Calculated properties

perovskite RbMnF3 (Pm-3m), -4.5% biaxial strain in the (001) plane, other dimensions held by PBE+U → magnetic moment per atom 0.00 μ_B/atom
CsTiOSe (Pmm2) by r2SCAN → magnetic moment per atom 0.25 μ_B/atom